DFT results

elementary step H2O* → OH* + H* on O-covered Ir(211) with 9.1 preadsorbed O atoms per nm², in-plane cell area 1.09 nm²; rev-vdW-DF2 (remark: the layer has a lower arrangement that the search missed; the search may have missed a lower arrangement of the layer); O-H distance in the transition state (breaking bond): 1.60 Å; magnitude of the transition state's imaginary frequency (rigid slab): 501 cm-1; net Bader charge on the adsorbate in the transition state: -0.16 e; zero-point correction to the forward barrier: -0.16 eV